DFT results

InAlAsSb in P3m1 by PET-MAD-S 1.6 (machine-learned potential) => bulk modulus 53 GPa
Al2AsSb in C222 by PET-OMat-S (machine-learned potential) => bulk modulus 57 GPa